Crystal & Symmetry & System & Functional & Remark & Result \\
\hline
bixbyite In2O3 & Ia-3 & F on O's site next to Mg on In's site, charge 0, on the In site with 6 O at 2.18 Å, atom: O with 1 Mg at 2.06 Å and 3 In at 2.11 to 2.21 Å, 2.1 Å from the defect & r2SCAN & - & net Bader charge on O in the ground state -1.34 e; O Bader charge variation ΔQ with respect to the perfect lattice -0.05 e \\
bare non-crystalline InGaZnO₄ & - & surface O atom (bonded to Ga, and to C of the adsorbate; 0.2 Å below the adsorbate-free surface's top heavy atom) beside intact adsorbed CF2, surface coverage 0.86 nm⁻² & r2SCAN on r2SCAN+rVV10 geometries & one small patch, and a learned potential made the glass; at best metastable, as a reacted form is lower; a bond of the surface opens & O Bader charge (ground state) -1.21 e; Bader charge of O with the core hole (hole charge included) -0.70 e \\
Cl–Si(100)(2×1) with one Si–Cl bond per dimer atom & - & O atom (in O4Ru; bonded to Ru, and to 2 Si of the surface; O-Ru 2.26 Å, O-surface Si 1.65 to 1.72 Å; one of 2 alike) of reacted RuO4 (split into Ru (on Si) and 4 × O (on Si)), surface coverage 0.85 nm⁻² & r2SCAN on r2SCAN+rVV10 geometries & other products may be lower & O Bader charge (ground state) -1.58 e \\
corundum (Al₂O₃) & - & O–Cl defect pair (Oᵢ–Cl_{O}), q = +1 & r2SCAN & - & Bader partial charge q on one oxygen atom lying 3.5 Å from the defect center -1.67 e; Bader partial charge q on one aluminum atom lying 3.5 Å from the defect center 2.49 e; Bader partial charge q on one oxygen atom lying 3.8 Å from the defect center -1.66 e; Bader partial charge q on one oxygen atom lying 5.3 Å from the defect center -1.67 e \\
SiO₂(101) (α-cristobalite, single SiOH: 4.9 nm⁻²) & - & O atom (in C6H19HfInN3O2; bonded to Hf and In; accepting an H bond from O) of the adsorbed product of the step In-O-H* + Hf(NMe2)4 → In-O-Hf(NMe2)3* + HNMe2 (earlier: InMe3 binds at O-H and loses Me as CH4, then H2O replaces the grafted group's Me with OH, releasing CH4 (twice)), surface coverage 0.61 nm⁻² & r2SCAN on r2SCAN+rVV10 geometries & the product may have lower forms & O Bader charge (ground state) -1.25 e; Bader charge of O with the core hole (hole charge included) -0.76 e; Bader electrons gained by the adsorbate upon core-hole creation (overestimates the charge transfer) 0.16 \\
cubic Y₂O₃ & Ia3̄ & Sb-on-Y substitution (SbY), net charge 0, on the yttrium lattice site with 6 Y–O bonds of 2.28 Å & r2SCAN & - & mean Bader charge on 3 O atoms at 2.1 Å from the defect centre -1.42 e; mean Bader charge on 3 O atoms at 2.5 Å from the defect centre -1.43 e; mean Bader charge on 3 Y atoms at 3.5 Å from the defect centre 2.20 e; mean Bader charge on 3 Y atoms at 3.6 Å from the defect centre 2.19 e; mean Bader charge on 5 Y atoms at 4.0 Å from the defect centre 2.20 e \\
baddeleyite (ZrO₂) & - & O self-interstitial (Oᵢ), q = -2 & r2SCAN & - & Bader partial charge q on one oxygen atom lying 4.5 Å from the defect center -1.36 e \\
HfO₂(1̄11) (monoclinic, clean surface) & - & surface O atom (bonded to 2 Hf, and to C of the adsorbate; level with the adsorbate-free surface's top heavy atom) beside intact adsorbed CO2, surface coverage 0.76 nm⁻² & r2SCAN on r2SCAN+rVV10 geometries & - & O Bader charge (ground state) -1.26 e; Bader charge of O with the core hole (hole charge included) -0.74 e \\
Ru(0001) fully covered with fcc-site H & - & O atom (in C2H2F3O2; bonded to H and C) of reacted CF3COOH (turned into C2H2F3O2 (with H from the slab, on Ru)), surface coverage 0.99 nm⁻² & r2SCAN on r2SCAN+rVV10 geometries & other products may be lower & O Bader charge (ground state) -1.18 e; Bader charge of O with the core hole (hole charge included) -0.82 e; Bader electrons gained by the adsorbate upon core-hole creation (overestimates the charge transfer) 0.39 \\
clean (110) surface of tungsten & - & O atom (in MoO2; bonded to Mo, and to 3 W of the surface; one of 2 alike) of the adsorbed product of the step MoO2Cl* → MoO2* + Cl* (earlier: MoO2Cl2 dissociates at its bond to Cl), surface coverage 0.88 nm⁻² & r2SCAN on r2SCAN+rVV10 geometries & the product may have lower forms & O Bader charge (ground state) -1.19 e; Bader charge of O with the core hole (hole charge included) -0.80 e; Bader electrons gained by the adsorbate upon core-hole creation (overestimates the charge transfer) 0.75; initial-state ΔBE(O 1s) range across like atoms (max − min) 0.14 eV \\
HfZrO4 & Pc & Ti on Hf's site, polar orthorhombic phase, Hf and Zr in alternate (001) planes, charge 0 & r2SCAN & - & Bader partial charge q on one oxygen atom lying 1.9 Å from the defect center -1.24 e; mean Bader charge on 2 O atoms at 2.0 Å from the defect centre -1.27 e; mean Bader charge on 2 O atoms at 2.1 Å from the defect centre -1.31 e; Bader partial charge q on one oxygen atom lying 2.2 Å from the defect center -1.31 e; Bader partial charge q on one oxygen atom lying 2.4 Å from the defect center -1.31 e; Bader partial charge q on one oxygen atom lying 3.3 Å from the defect center -1.31 e \\
(010)-oriented β-Ga₂O₃ with a hydroxylated surface (terminal OH: 5.8 × 10¹⁴ cm⁻², bridging OH: 5.8 × 10¹⁴ cm⁻²) & - & surface O atom (bonded to H and Ga, and to Ga of the adsorbate; 0.3 Å below the adsorbate-free surface's top heavy atom) beside the adsorbed product of the step O-H* + GaMe3 → O-GaMe2* + CH4, surface coverage 0.73 nm⁻² & r2SCAN on r2SCAN+rVV10 geometries & the product may have lower forms & O Bader charge (ground state) -1.31 e; Bader charge of O with the core hole (hole charge included) -0.82 e \\
Si₂N₂O & Cmc2₁ & vacancy–Al defect pair (VN–AlSi), q = 0 & r2SCAN & - & Bader partial charge q on one oxygen atom lying 3.0 Å from the defect center -1.63 e; Bader partial charge q on one nitrogen atom lying 3.0 Å from the defect center -2.29 e; Bader partial charge q on one oxygen atom lying 3.2 Å from the defect center -1.64 e; Bader partial charge q on one silicon atom lying 3.4 Å from the defect center 3.13 e; Bader partial charge q on one silicon atom lying 3.5 Å from the defect center 3.13 e; Bader partial charge q on one silicon atom lying 3.7 Å from the defect center 3.13 e \\
clean TiN(100) slab & - & O atom (in C8H10O2Ru; bonded to C, and to Ti of the surface; O-C 1.20 Å, O-surface Ti 2.22 Å) of the adsorbed product of the step Ru(dmbd)(CO)3 → Ru(dmbd)(CO)2* + CO* (dmbd = 2,3-dimethylbutadiene), surface coverage 0.86 nm⁻² & r2SCAN on r2SCAN+rVV10 geometries & the product may have lower forms & O Bader charge (ground state) -1.27 e; Bader charge of O with the core hole (hole charge included) -0.79 e; Bader electrons gained by the adsorbate upon core-hole creation (overestimates the charge transfer) 0.60 \\
Ir(111), with a quarter layer of O in fcc hollows (2×2) & - & O atom (bonded to C and Si, and to Ir of the surface) of intact adsorbed SiMe3(OMe), coverage 0.98 per nm² & r2SCAN on r2SCAN+rVV10 geometries & a bond of the surface opens & O Bader charge (ground state) -1.33 e; Bader charge of O with the core hole (hole charge included) -0.81 e; Bader electrons gained by the adsorbate upon core-hole creation (overestimates the charge transfer) 0.32 \\
clean (0001) surface of cobalt & - & O atom (bonded to H and C; donating an H bond to O) of intact adsorbed acetylacetone (enol), surface coverage 1.19 nm⁻² & r2SCAN on r2SCAN+rVV10 geometries & - & O Bader charge (ground state) -1.19 e; Bader charge of O with the core hole (hole charge included) -0.78 e; Bader electrons gained by the adsorbate upon core-hole creation (overestimates the charge transfer) 0.72 \\
hexagonal La₂O₃ with a bare (0001) surface & - & O atom (in C2H3O2; bonded to C, and to 2 La of the surface; one of 2 alike) of reacted acetic acid (split into C2H3O2 (on La) and H (on O)), surface coverage 0.83 nm⁻² & r2SCAN on r2SCAN+rVV10 geometries & other products may be lower; a little less sure, as it converged slowly & Bader charge of O with the core hole (hole charge included) -0.74 e; Bader electrons gained by the adsorbate upon core-hole creation (overestimates the charge transfer) 0.16 \\
tetragonal SnO & - & H–vacancy defect pair (Hᵢ–Vac_{Sn}), q = -1 & r2SCAN & - & Bader partial charge q on one oxygen atom lying 1.5 Å from the defect center -1.35 e; Bader partial charge q on one oxygen atom lying 2.3 Å from the defect center -1.29 e; Bader partial charge q on one oxygen atom lying 2.4 Å from the defect center -1.30 e; Bader partial charge q on one oxygen atom lying 2.7 Å from the defect center -1.29 e; mean Bader charge on 2 Sn atoms at 3.1 Å from the defect centre 1.32 e; Bader partial charge q on one tin atom lying 3.4 Å from the defect center 1.31 e \\
alpha-quartz GeO2 & P3121 & vacancy of O next to interstitial H, charge +1 & r2SCAN & the vacancy's electrons may be shared out unevenly & Bader partial charge q on one oxygen atom lying 3.9 Å from the defect center -1.24 e; Bader partial charge q on one oxygen atom lying 4.2 Å from the defect center -1.27 e; Bader partial charge q on one oxygen atom lying 4.4 Å from the defect center -1.26 e \\
ZnO & - & H–Mg defect pair (Hᵢ–Mg_{Zn}), q = +1 & r2SCAN & - & Bader partial charge q on one oxygen atom lying 0.9 Å from the defect center -1.33 e; mean Bader charge on 2 O atoms at 2.5 Å from the defect centre -1.36 e; mean Bader charge on 2 Zn atoms at 2.7 Å from the defect centre 1.27 e; net Bader charge of one oxygen atom located 2.8 Å from the center of the defect, for the lower-valued of 2 kinds of site there -1.35 e; Bader charge of one O atom 2.8 Å from the defect center (higher value of the 2 types at that distance) -1.27 e; Bader partial charge q on one zinc atom lying 2.9 Å from the defect center 1.22 e \\